DFT results

RhAsP (space group P2₁/c, #14) by GGA-PBEsol → heat of formation -0.66 eV/atom
ZnAuRh₂Ba₄ (space group P6̄m2, #187) by GGA-PBEsol → heat of formation -0.31 eV/atom
Ni₂Ru₄Lu₃Y₃ (space group I4/mmm, #139) by DFT-LDA (remark: doubtful: it includes the strain energy of another functional's geometry) → heat of formation -0.37 eV/atom
Al₅V (space group P6₃22, #182) by GGA-PBEsol → heat of formation -0.14 eV/atom
Sn₃Te₂S₄, freestanding sheet by TPSS → heat of formation -0.34 eV/atom
TaScN₂O (space group Ima2, #46) by r²SCAN (remark: doubtful: it includes the strain energy of another functional's geometry) → heat of formation -2.07 eV/atom
ordered Mg₀.₅Cd₂.₅La₄Ge (space group I4/mmm, #139) by SG4 → heat of formation -0.41 eV/atom
ordered Rb₀.₅K₀.₅AgTe (space group P3̄m1, #164) by MACE-MPA-0 (machine-learned potential) → heat of formation -0.68 eV/atom